DFT results

I replacing Te in cinnabar mercury telluride (1/12 substitution) was studied in PET-OMAD-S (machine-learned potential), where its ΔE_sub equals -0.4 eV.